DFT results

formula & symmetry & case & method & energy of a vacancy of O in a face [eV] \\
\hline
MgNiO$_{3}$ & R$\bar{3}$ & element: O & DFT-r2SCAN & 1.63 \\
SrV10O15 & Cmce & - & r2SCAN+U & 4.47 \\
Sm$_{2}$Te$_{3}$O$_{12}$ & P$\bar{3}$m1 & element: O, face: (0 0 1) & DFT-r2SCAN & 1.45 \\
orthorhombic perovskite lead zirconate & Pbam & - & DFT-r2SCAN & 4.47 \\
CdVO3 & P21/c & element: O & r2SCAN+U & 2.38 \\
BiNb3O10 & P-1 & element: O & DFT-r2SCAN & -0.31 \\
La$_{16}$CuNi$_{7}$O$_{32}$ & P$\bar{1}$ & element: O, face: (1 -1 0) & r2SCAN+U & 3.26 \\
K2NiO2 & I4/mmm & element: O & r2SCAN+U & 4.49 \\